compound & symmetry & system & theory & remark & result \\
\hline
tetragonal TaAs (tantalum arsenide) & I4$_{1}$md, tetragonal & free-standing 1.17 nm thick (001) film, thickness: 8 atomic layers, termination: asymmetric (Ta on top), top-side adsorbate: ordered O at 8.4 atoms/nm², temperature: 300 K, transport axis: in-plane <100> with the lower conductance & RPBE on rescaled r2SCAN geometries & not checked against measurements & Sharvin conductance per width G$_{Sh}$/W at a Fermi-level offset of -0.2 eV 6.40 G₀/nm; Sharvin conductance per width G$_{Sh}$/W at a Fermi-level offset of -0.1 eV 5.46 G₀/nm; Sharvin conductance per width G$_{Sh}$/W at a Fermi-level offset of +0.1 eV 3.60 G₀/nm; Sharvin conductance per width G$_{Sh}$/W at a Fermi-level offset of +0.2 eV 3.53 G₀/nm \\
TiCpCl3 adsorbed on Al-terminated γ-TiAl(110) precovered with 7.3 Cl per nm² & - & 1.37 nm² cell & rev-vdW-DF2 & this method missed its lab check on clean surfaces; the surface itself rearranges; the layer rearranges into a lower form than its reference; the search may have missed a lower arrangement of the layer; may include a further rebuilding of the surface; the layer is metastable & E$_{ad}$ (negative = bound) -1.09 eV; coverage-induced change in adsorption energy from the clean surface (positive if weaker) -0.16 eV \\
amorphous Ga-Zn oxide (Ga:Zn = 5:1) & - & O atom (bonded to 3 Ga; 2.78 Å from the defect) at an O vacancy holding one H (charge +1; as H on metal; the missing O was bonded to 3 Ga; nearest metals Ga at 1.7 Å, Ga at 1.8 Å, Ga at 2.6 Å, Ga at 3.3 Å and Ga at 3.4 Å) & r²SCAN & not checked against measurements; a learned potential made the glass; includes a lasting rearrangement of the glass; without the cell's charged background, about 0.2 eV higher per unit of positive charge; with the core hole its sign may differ & ΔE$_{B}$(O 1s, initial state) with respect to the pristine-film O average 0.78 eV; initial-state O 1s core-level binding energy shift relative to the same atom in the defect-free structure 0.25 eV \\
loss of one H atom from adsorbed CH$_{3}$CH$_{2}$OH to the Mo(110) surface, leaving CH$_{3}$CHOH* and H*, at a CH$_{2}$CHCH$_{2}$ precoverage of 2.7 per nm² & - & in-plane cell area 1.12 nm² & harmonic transition-state theory on RPBE//rev-vdW-DF2 & - & log10 of the site-normalized backward rate constant in s⁻¹ at unit coverages, 300 °C 5.6 \\
amorphous In-Ga oxide (In:Ga = 1:2) & - & O atom (bonded to 1 In and 3 Ga; to 3 Ga without the defect; 3.61 Å from the defect) at an O vacancy holding two H (charge +2; as one H on metal and a hydroxyl; the missing O was bonded to 2 In and 1 Ga; nearest metals Ga at 1.9 Å, In at 2.3 Å, In at 2.4 Å, In at 3.4 Å and Ga at 3.5 Å) & r²SCAN & not checked against measurements; a learned potential made the glass; includes a lasting rearrangement of the glass; without the cell's charged background, about 0.2 eV higher per unit of positive charge; with the core hole its sign may differ & ΔE$_{B}$(O 1s, initial state) with respect to the pristine-film O average 0.19 eV; initial-state O 1s core-level binding energy shift relative to the same atom in the defect-free structure 0.18 eV \\
Bi interstitial in a-W$_{36}$Si$_{14}$N$_{50}$ & - & largest interstitial voids as initial sites, relaxed, arithmetic mean over sites & PBEsol on r2SCAN geometries & the same calculation in r2SCAN missed its lab check; a learned potential made the glass; an estimate, as the glass settled further at some sites; a lower path may be missing; the glass settled further at some sites; single hops understate the barrier to diffusion & E$_{sol}$(TS) of the lowest-barrier hop, ref. bulk Bi 3.31 eV \\
α-cristobalite SiO2(101) with 4.9 single silanols per nm² & - & S atom (in FeHS; bonded to H and Fe; accepting an H bond from O) of the adsorbed product of the step O-Fe(C5H5)* + H2S → O-Fe(SH)* + CpH (earlier: FeCp2 binds at O-H and loses Cp as CpH), coverage 0.61 per nm² & r2SCAN ΔSCF on r2SCAN+rVV10 geometries & not checked against measurements; the product may have lower forms; less sure, as electrons probably drifted into a level that the hole pulls down & S 2p3/2 CLS relative to S coordinated to 2 H in an isolated H$_{2}$S molecule -2.12 eV; final-state contribution to the S 2p3/2 core-level shift relative to S bonded to 2 H in gas-phase H$_{2}$S -1.79 eV \\
inward diffusion of F at the Rh(100) surface & - & the most weakly bound atom of an adsorbed layer of 10.4 F atoms/nm² (6 per cell), with the others left on the surface, from its most stable site on the surface to that up to 2.15 Å deep & BEEF-vdW + harmonic transition-state theory on rescaled rev-vdW-DF2 geometries and vibrations & not checked against measurements; rough, as the saddle is mainly a motion of other atoms; the saddle leads to a state with another adatom moved & log₁₀[k(200 °C)/s⁻¹] -12.5; log₁₀[k(300 °C)/s⁻¹] -8.1; log₁₀[k(400 °C)/s⁻¹] -5.0 \\
monoclinic InGaZnO$_{4}$ (IGZO) & P2/m, monoclinic & Zn–vacancy complex ($\mathrm{Zn_{Ga}}$–$\mathrm{V_{O}}$), Ga and Zn ordered in rows, charge 0, spin 1/2, on the O site with 2 Ga and 2 Zn at a mean 1.99 Å, about Cs symmetry, nucleus: O with 2 Ga at 1.87 to 1.95 Å and 2 Zn at 2.05 to 2.21 Å, 2.21 Å from the atom with the most spin, mean of 2 alike & PBEsol on HSE06 geometries & this charge is never the stable one; the sign means little, as η is near 1 & electric quadrupole interaction constant eQV_zz/h of O-17 2.93 MHz \\
Au at the coincidence interface of Cu(111) with Al-terminated α-Al2O3(0001) & - & most stable site, one solute atom per 0.72 nm², matched at 13:4 surface cells, rotated by 13.9°, Al2O3 strained by -4.2% and -4.2% & r²SCAN & an idealized interface, with no sites tried inside the Al2O3 & nearest Al neighbour distance from the Au solute 2.55 angstrom; nearest Cu neighbour distance from the Au solute 2.58 angstrom; nearest O neighbour distance from the Au solute 3.38 angstrom; Q$_{Bader}$(Au solute) -0.89 e; Au solute Voronoi volume 13.9 Å³ \\
amorphous indium-zinc oxide (1:2 In:Zn) & - & O atom (bonded to 1 In and 3 Zn; 2.53 Å from the defect) at interstitial H (charge -1; as H on metal; nearest metals Zn at 1.6 Å, Zn at 1.8 Å, Zn at 2.5 Å, In at 2.9 Å and Zn at 3.3 Å) & r²SCAN & such values missed their lab check; a learned potential made the glass; usually not the lowest form at this charge & electric quadrupole coupling constant C_Q of the O-17 nucleus -1.82 MHz; η (EFG) 0.35 \\
TiN & Fm-3m & Ir migration by the vacancy mechanism, on Ti's site, paired with a vacancy of Ti & r²SCAN & - & iridium Bader net charge in the minimum-energy state 0.99 e; magnetic moment of the iridium atom in the minimum-energy configuration 0 μ_B; relaxation volume in the lowest-energy state -1.3 Å³; shortest Ir-N distance in the lowest-energy state 2.09 angstrom \\
gaseous CoCp(thf)⁻ & - & quartet, in loosely held pieces, anion of: (cyclopentadienyl)(tetrahydrofuran)cobalt & ωB97X-D3(BJ) & the ion is at best metastable & E$_{ZPE}$ 5.454 eV \\
the reaction Si2H6* → 2 SiH3* on Si-terminated tetragonal MoSi2(112) precovered with 1.8 C6H6 per nm² & - & 1.65 nm² cell & harmonic transition-state theory on RPBE//rev-vdW-DF2 & the reactant is unbound in this method, so this means little & log10(k$_{f}$/s⁻¹) at 200 °C -1.4; log10(k$_{f}$/s⁻¹) at 300 °C 0.9; log10(k$_{f}$/s⁻¹) at 400 °C 2.4 \\
HfZrO$_{4}$ (HZO) & Pc, monoclinic & F–Y complex ($\mathrm{F_{O}}$–$\mathrm{Y_{Hf}}$), polar orthorhombic phase, Hf and Zr in alternate (001) planes, charge -1, spin 1/2, on the O site with 1 Hf and 2 Zr at a mean 2.11 Å, about C1 symmetry, nucleus: Zr with 6 O at 2.11 to 2.39 Å and 1 F at 2.18 Å, with the most spin & PBEsol on HSE06 geometries & hardly checked against measurements for such a metal; this charge is never the stable one; much of the isotropic part may be the PAW potential's error; the isotropic part is numerically unsure by about 3 MHz; the orbital term is left out, and may be large; the isotropic part lacks core polarization & a$_{iso}$(⁹¹Zr) 47.3 MHz \\
Pd_W substitutional defect in amorphous W$_{36}$Si$_{14}$N$_{50}$ & - & sample mean, one value per site & PBEsol on r2SCAN geometries & not checked against measurements; a learned potential made the glass; the glass settled further at some sites & substitution energy with bulk Pd and bulk W as reference states 0.35 eV \\
a free-standing (011) film of 8 cation layers cut from polar orthorhombic (Pca21) HfO2 & - & polar axis c, with 3 × (O replaced by NH) on each face per 37 Å² cell & one-shot HSE06 on r2SCAN+rVV10 orbitals and geometries & not checked against measurements; it may have no barrier to the lower form; sensitive to the arrangement of H; only metastable; the k-mesh can miss a band edge & ionisation potential at the negatively polarised face 5.17 eV; electron affinity of the negative polar surface 1.69 eV \\
Li/Ta co-substituted wurtzite GaN with cation-site fractions of 16.7% Li and 16.7% Ta & - & no applied stress, one SQS realization with cell contents Ga$_{32}$Li$_{8}$Ta$_{8}$N$_{48}$ & PBEsol & not checked against measurements & lattice constant a 3.261 angstrom; lattice constant c 5.127 angstrom \\
GaAs (gallium arsenide) & - & B–Ga complex ($\mathrm{B_{Ga}}$–$\mathrm{Ga_{As}}$), spin-1/2 center with charge -1, near-Cs symmetry & PBEsol on HSE06 geometries & - & integrated spin density summed over all As sites 0.45 electrons; integrated spin density summed over all B sites 0.00 electrons; integrated spin density summed over all Ga sites 0.55 electrons \\
H-covered Si(100)-p(2×1) with all dimers doubly occupied (one H per dimer Si) & - & surface Si atom (bonded to 3 Si, and to V of the adsorbate; 0.1 Å above the adsorbate-free surface's top heavy atom) beside the adsorbed product of the step Si-H* + V(NMe2)4 → Si-V(NMe2)3* + HNMe2, adsorbed at an areal density of 0.85/nm² & HSE06 ΔSCF on r2SCAN+rVV10 geometries & its lab check passed, but had no case like this; the product may have lower forms & Si 2p3/2 binding energy (referenced to the vacuum level of the adsorbate-free surface, calibrated to one measured line) 103.57 eV; Si 2p3/2 relative binding energy (substrate line set to zero) -0.35 eV \\
a-In–Ga–Zn–O with cation ratio In:Ga:Zn = 2:1:3 & - & O atom (bonded to 1 In, 1 Ga and 2 Zn; 3.87 Å from the defect) at interstitial H (charge -1; as a hydroxyl; nearest metals Zn at 2.4 Å, Ga at 2.4 Å, In at 2.6 Å, In at 2.8 Å and Zn at 3.0 Å) & LAK on r2SCAN geometries & such values missed their lab check; a learned potential made the glass; metals trap two of the electrons, and in HSE06 such forms are almost never as stable as charge +1 & electric quadrupole coupling constant C_Q of the O-17 nucleus -2.03 MHz \\
HF-mediated Si–Ge bond scission in the SiGe model cluster SiH$_{2}$(GeH$_{3}$)-GeH$_{3}$ in water & - & cluster-continuum, 1 added explicit waters, etchant at 1 M, addition–elimination via an adduct & r2SCAN-D4/SMD//B3LYP-D4 & this method missed its lab check; the change with temperature is unreliable; ωB97M-V's barriers for Ge and SiGe are far above those from measured etch rates & log10(k$_{Eyring}$/s⁻¹) per bond at 80 °C with 1 mol/L etchant -7.9 \\
(001)-cut slab of θ-Al$_{2}$O$_{3}$ (C2/m) with 6 cationic layers and vacuum on both sides & - & -2% biaxially strained bare slab, indexed to a 11.8 × 2.9 × 5.6 Å cell & r2SCAN+rVV10 & not checked against measurements & mean surface M–(μ_2-O) bond distance 1.66 angstrom; average Bader charge of surface O_2c -1.61 e; mean surface M–(μ_4-O) bond distance 1.97 angstrom; average Bader charge of surface O_4c -1.68 e \\
fivefold site on the (01-12) surface of GaF$_{3}$ & - & reaction Ga* + 3 F* + CH3CN(g) → Ga vacancy + GaF3(CH3CN)(g) at a top Ga atom (originally bonded to 5 F), surface area of 2.01 nm² per cell & r2SCAN+rVV10 & not checked against measurements & overall reaction energy, normalised to the number of atoms removed 3.49 eV \\
parallel bilayer heterostructure with the top CdCl$_{2}$ layer translated over the bottom GaSe layer from AbbA BcA to AbbA CaB stacking & - & stacking notation starts at the bottom, capitals mark anions, common in-plane lattice imposed on the layers & rev-vdW-DF2 & not checked against measurements & lattice parameter 3.798 angstrom; electrostatic potential step change (top − bottom, in vacuum) 4.8 mV; magnitude of ΔP_2D/2 on switching (out-of-plane dipole per unit area) 0.021 pC/m \\
B substituting for Si at the coincidence interface of tetragonal MoSi$_{2}$(110) with Ti(0001) & - & substituted for Si at a distance of 1.4 Å from the interface, solute areal density 1/(0.71 nm²), lattice-matched with 4:9 surface cells at a relative rotation of 0.1°, Ti lattice strained 2.8% and 2.5% & r²SCAN & not checked against measurements; an idealized interface, with no sites tried inside the Ti; a lower structure may exist; a lower, rearranged form isn't counted & bulk-to-segregation-site energy difference for the solute, substitutional in bulk MoSi$_{2}$ as reference (negative = exothermic segregation) -0.94 eV \\
clean Co(0001) surface & - & surface Co atom (bonded to 9 Co, and to C of the adsorbate; 0.1 Å above the adsorbate-free surface's top heavy atom; one of 3 alike) beside the adsorbed product of the step Mo(CO)6 → Mo(CO)5* + CO*, adsorbed at an areal density of 1.19/nm² & r2SCAN+rVV10 & the product may have lower forms & length of the shortest cobalt–cobalt bond 2.42 angstrom; maximum bond distance r$_{max}$(Co–Co) 2.47 angstrom; length of the Co-C bond to the adsorbed species 1.97 angstrom \\
hydrogen interstitial defect in amorphous In-Sn-Zn oxide of metal composition In:Sn:Zn = 1:1:1 & - & simulation cell of 150 atoms, sample ID 4 & HISS + transition-state theory with r2SCAN prefactors & a learned potential made the glass; the activation energy is too high, to judge by measurements on In-Ga-Zn oxides & log10 of the defect diffusion coefficient in cm²/s for charge state +1 at 100 °C -19.7; log10 of the defect diffusion coefficient in cm²/s for charge state +1 at 200 °C -15.8; log10 of the defect diffusion coefficient in cm²/s for charge state +1 at 300 °C -13.2; log10 of the defect diffusion coefficient in cm²/s for charge state +1 at 400 °C -11.4 \\
SiHI2 adsorbed on Si-terminated MnP-type RhSi(011) (axes b < a < c) precovered with 4.4 CH2CHCH2 per nm² & - & in-plane cell area 1.58 nm² & rev-vdW-DF2 & this method missed its lab check on clean surfaces; the layer rearranges into a higher form than its reference, and a lower one may exist & ΔE$_{f}$ (vs. HI(g), SiH$_{4}$(g), H$_{2}$(g)) -2.12 eV \\
the aqueous equilibrium [Ru(NO3)(H2O)5]⁺ + NO3⁻ ⇌ [Ru(NO3)2(H2O)4] + H2O & - & ligand, in any protonation state: nitrate & LC-ωPBE-D3(BJ)/SMD//B3LYP-D4 with no outer waters & the same calculation in ωB97M-V/SMD missed its lab check; the method's mean absolute error on like measurements is 10.4 log units & log10 of the complex formation constant at 25 °C 0.8 \\
Ge (germanium) & - & C–N complex ($\mathrm{C_{Ge}}$–$\mathrm{N_{Ge}}$), at the measured lattice, charge -2, spin 1/2, about C1 symmetry, nucleus: N with 1 C at 1.24 Å and 1 Ge at 1.86 Å, part of the defect, 4.2 Å from the atom with the most spin & DD-PBE0 on HSE06 geometries & probably depends on the cell's size; the sign means little, as η is near 1 & C$_{Q}$(¹⁴N) -3.18 MHz \\
near-interface Si dangling bond with two Si and one Ge back-bonds at SiO$_{2}$ on Si-strained Si$_{0.75}$Ge$_{0.25}$(110) & - & 0.8 Å into the Si0.75Ge0.25 from interface 2, total charge +1, reaction: Si-H → bare Si + H in a nearby bond & r2SCAN + transition-state theory with a kT/h prefactor & one path at one site in one model; the products have a lower arrangement; the same calculation in HSE06 missed its lab check & log10 of the ZPE-corrected reverse rate constant in s⁻¹ at 125 °C 6.5; log10 of the ZPE-corrected reverse rate constant in s⁻¹ at 400 °C 9.3 \\